{"compound": "CdZnSe2", "space_group": "P-4m2", "system": "B substituting for Zn, 1 in 8", "method": "DFT (PBEsol)", "remark": "doubtful", "substitution energy E_sub [eV]": 3.1}
{"compound": "wittichenite (Cu₃BiS₃)", "system": "Se_S center (site 2 of 3), 1/12 substitution", "method": "DFT (PBE)", "substitution energy E_sub [eV]": 0.1}
{"compound": "HfSiC₂", "space_group": "No. 160", "system": "Bi_Hf center, ε_biaxial = +2.25%, strain plane (0001) in the ordered-cell basis, doping level 1/7", "method": "PET-OMat-S (machine-learned potential)", "substitution energy E_sub [eV]": 3.5}
{"compound": "TiTaNb2C2", "space_group": "P3m1", "system": "V substituting for Ta, 1 in 4", "method": "DFT (PBE)", "remark": "doubtful: it includes the strain energy of another functional's geometry", "substitution energy E_sub [eV]": 0.4}
{"compound": "Nb₄As₃P", "space_group": "No. 8", "system": "Sb_P center, 1/6 substitution", "method": "r2SCAN+D3(BJ)-ATM", "remark": "doubtful: it includes the strain energy of another functional's geometry", "substitution energy E_sub [eV]": 2.3}
{"compound": "hexagonal-diamond germanium", "system": "As_Ge center, 1/36 substitution", "method": "DFT (PBEsol)", "substitution energy E_sub [eV]": 0.4}
{"compound": "NbMoB₄", "space_group": "No. 191", "system": "W_Nb center, 1/4 substitution", "method": "DFT (PBEsol)", "substitution energy E_sub [eV]": 1.9}
{"compound": "sphalerite-type cadmium selenide", "system": "I_Se center, 1/16 substitution", "method": "DFT (PBE)", "remark": "doubtful: it includes the strain energy of another functional's geometry", "substitution energy E_sub [eV]": 0.7}
{"compound": "CuAl2-type Zr₂Rh", "system": "Pd_Rh center, 1/8 substitution", "method": "DFT (LDA)", "remark": "doubtful: it includes the strain energy of another functional's geometry", "substitution energy E_sub [eV]": 0.1}
{"compound": "Ti₂MoCN₂", "space_group": "No. 187", "system": "P_N center, 1/8 substitution", "method": "DFT (LDA)", "remark": "doubtful: it includes the strain energy of another functional's geometry", "substitution energy E_sub [eV]": 3.1}
{"compound": "rock salt lead telluride", "system": "Bi_Pb center, 1/16 substitution", "method": "DFT (PBEsol)", "remark": "doubtful", "substitution energy E_sub [eV]": 0.6}
{"compound": "Ga4SeS3", "space_group": "P1", "system": "Hg substituting for Ga (site 2 of 4), 1 in 16", "method": "PBE+D3(BJ)", "substitution energy E_sub [eV]": 1.6}
{"compound": "HfZrSeTe₃", "space_group": "No. 156", "system": "Br_Te center (site 2 of 6), 1/18 substitution", "method": "PET-MAD-S 1.6 (machine-learned potential)", "remark": "doubtful: it includes the strain energy of another functional's geometry", "substitution energy E_sub [eV]": -0.9}
{"compound": "tetragonal strontium hafnate", "space_group": "No. 140", "system": "La_Sr center, 1/6 substitution", "method": "PET-OMat-S (machine-learned potential)", "substitution energy E_sub [eV]": 0.0}
{"compound": "Nb6AlSiC4", "space_group": "P-6m2", "system": "B substituting for C (site 2 of 2), 1 in 16", "method": "DFT (PBE)", "remark": "doubtful: it includes the strain energy of another functional's geometry", "substitution energy E_sub [eV]": -0.1}
{"compound": "ScAlN2", "space_group": "R-3m", "system": "Pb substituting for Sc, under +2% of biaxial strain in the (0001) plane ({111} on the underlying cubic axes), 1 in 8", "method": "DFT (PBEsol)", "remark": "doubtful: it includes the strain energy of another functional's geometry", "substitution energy E_sub [eV]": 7.9}
{"compound": "tungsten sulfoselenide", "space_group": "No. 187", "system": "Mo_W center (next to 6 Se), 1/12 substitution", "method": "DFT (PBEsol)", "remark": "doubtful: it includes the strain energy of another functional's geometry", "substitution energy E_sub [eV]": -0.4}
{"compound": "Li₂PbGeSe₄", "space_group": "No. 82", "system": "Sb_Pb center, 1/4 substitution", "method": "SevenNet-l3i5 (machine-learned potential)", "substitution energy E_sub [eV]": 1.1}
{"compound": "orthorhombic ruthenium diboride", "system": "Co_Ru center, 1/8 substitution", "method": "SCAN", "remark": "doubtful: it includes the strain energy of another functional's geometry", "substitution energy E_sub [eV]": 1.0}
{"compound": "cubic strontium titanate", "system": "Nb_Ti center, 1/8 substitution", "method": "DFT (PBE)", "remark": "doubtful", "substitution energy E_sub [eV]": 1.0}
{"compound": "defect chalcopyrite zinc gallium telluride", "space_group": "No. 82", "system": "Pb_Ga center (site 1 of 2), 1/10 substitution", "method": "PBEsol+D3", "remark": "doubtful: it includes the strain energy of another functional's geometry", "substitution energy E_sub [eV]": 1.2}
{"compound": "θ-Al₂Cu", "space_group": "No. 140", "system": "Pd_Cu center, 1/8 substitution", "method": "DFT (PBE)", "remark": "doubtful: it includes the strain energy of another functional's geometry", "substitution energy E_sub [eV]": -1.1}
{"compound": "Ga₂Al₃As₅", "space_group": "No. 8", "system": "Zn_Ga center (site 2 of 2), 1/6 substitution", "method": "DFT (r2SCAN)", "remark": "doubtful", "substitution energy E_sub [eV]": 0.9}
{"compound": "Si₂GeO₆", "space_group": "No. 5", "system": "Al_Ge center, 1/4 substitution", "method": "PET-OMat-S (machine-learned potential)", "substitution energy E_sub [eV]": -2.0}